{"formula": "AlIn3AsBi3", "sg": "Pmm2", "xc": "r²SCAN", "density of states within about 0.4 eV of the Fermi level [states/eV per atom]": 0.060, "highest zone-centre vibration of the computed cell [cm⁻¹]": 291.3, "energy of mixing from Al4AsBi3 and In4AsBi3 in the Pmm2 structure [meV/atom]": 7.646}
{"formula": "Ba2Sr2Cd4Si3Ge", "sg": "I4mm", "xc": "HSE06", "density of states within about 0.4 eV of the Fermi level [states/eV per atom]": 0.130}
{"formula": "CaIn2Zn2 intermetallic", "sg": "Fmmm", "xc": "rMS-RPBEl", "density of states within about 0.4 eV of the Fermi level [states/eV per atom]": 0.373}
{"formula": "Pt3Ag intermetallic", "sg": "Cmmm", "xc": "GGA-PBEsol", "density of states within about 0.4 eV of the Fermi level [states/eV per atom]": 0.910, "highest zone-centre vibration of the computed cell [cm⁻¹]": 222.6}
{"formula": "scandium tantalum niobium oxide (Sc6TaNbO2)", "sg": "Fm-3m", "xc": "GGA-PBEsol", "density of states within about 0.4 eV of the Fermi level [states/eV per atom]": 1.071, "shear modulus (Hill average) [GPa]": 56.64, "Young's modulus (Hill average) [GPa]": 145.9, "highest zone-centre vibration of the computed cell [cm⁻¹]": 421.1, "energy of mixing from Sc3NbO and Sc3TaO in the Pm-3m structure [meV/atom]": -0.341, "Poisson's ratio (Hill average)": 0.288}
{"formula": "ScPd2Zn3 intermetallic", "sg": "P4mm", "xc": "HSE03", "density of states within about 0.4 eV of the Fermi level [states/eV per atom]": 0.349}
{"formula": "hafnium tin vanadium selenide (Hf2SnVSe8)", "sg": "P3m1", "xc": "vdW-DF-cx", "density of states within about 0.4 eV of the Fermi level [states/eV per atom]": 0.315, "spin polarisation near the Fermi level [%]": 60.58, "largest spin moment on one atom [μB]": 1.348}
{"formula": "niobium vanadium molybdenum selenide (NbVMo2Se8)", "sg": "Pmm2", "xc": "r²SCAN+D3(BJ)", "density of states within about 0.4 eV of the Fermi level [states/eV per atom]": 0.406, "spin polarisation near the Fermi level [%]": -19.18, "largest spin moment on one atom [μB]": 0.905}
{"formula": "zirconium niobium nitride (ZrNbN2)", "sg": "C2/m", "xc": "r²SCAN-L", "density of states within about 0.4 eV of the Fermi level [states/eV per atom]": 0.461}
{"formula": "ScIrCoAl", "sg": "I-4m2", "xc": "r²SCAN+rVV10", "density of states within about 0.4 eV of the Fermi level [states/eV per atom]": 0.259}
{"formula": "V3Co6ZnGa2 intermetallic", "sg": "Immm", "xc": "MVS", "density of states within about 0.4 eV of the Fermi level [states/eV per atom]": 0.602, "spin polarisation near the Fermi level [%]": 27.97, "largest spin moment on one atom [μB]": 1.143}
{"formula": "SrCaZn4Bi4 intermetallic", "sg": "C2/m", "xc": "HSE12s", "density of states within about 0.4 eV of the Fermi level [states/eV per atom]": 0.049, "energy of mixing from CaZn2Bi2 and SrZn2Bi2 in the P-3m1 structure [meV/atom]": 2.682}
{"formula": "Sc2MoAl2Ga intermetallic", "sg": "C2/m", "xc": "HSE06", "density of states within about 0.4 eV of the Fermi level [states/eV per atom]": 0.503, "shear modulus (Hill average) [GPa]": 74.89, "Young's modulus (Hill average) [GPa]": 184.9, "highest zone-centre vibration of the computed cell [cm⁻¹]": 426.8, "energy of mixing from Sc2MoAl3 and Sc2MoGa3 in the R-3m structure [meV/atom]": -6.567, "Poisson's ratio (Hill average)": 0.235}
{"formula": "Ti2W4CN5", "sg": "P3m1", "xc": "HSE06", "density of states within about 0.4 eV of the Fermi level [states/eV per atom]": 0.312}
{"formula": "PtSiGe", "sg": "Pmn21", "xc": "HSE06", "density of states within about 0.4 eV of the Fermi level [states/eV per atom]": 0.264, "shear modulus (Hill average) [GPa]": 72.04, "Young's modulus (Hill average) [GPa]": 185.9, "highest zone-centre vibration of the computed cell [cm⁻¹]": 402.2, "energy of mixing from PtGe2 and PtSi2 in the Pnnm structure [meV/atom]": -2.967, "Poisson's ratio (Hill average)": 0.290}
{"formula": "In3Ga3NAs5", "sg": "Pmm2", "xc": "r²SCAN+SOC", "density of states within about 0.4 eV of the Fermi level [states/eV per atom]": 0.044}